Calculated properties

## Si_3≡Si• centre near the interface of SiO2 on Si0.75Ge0.25(001) strained to Si, distance from interface 2 into the Si0.75Ge0.25: 0.8 Å
TASK results
remark: one site in one model; one charge is only metastable; the same calculation in HSE06 failed its lab check on Si and SiC
transition level above valence band of Si0.75Ge0.25 (+1/0): -0.58 eV

## H at an interstitial site near the interface between HfO2/SiO2 and strained Si0.75Ge0.25(001) (in-plane lattice parameter of Si), 0.7 Å into the amorphous SiO2 from interface 4, the lower (001) face of Si0.75Ge0.25 against SiO2, bonded to 1 O at charge +1, bonded to 1 Si at charge -1
r²SCAN results
remark: one site in one model; one charge is only metastable; not converged with the cell's size; its depth differs with its charge; the same calculation in HSE06 missed its lab check
transition level above valence band of Si0.75Ge0.25 (+1/-1): -0.12 eV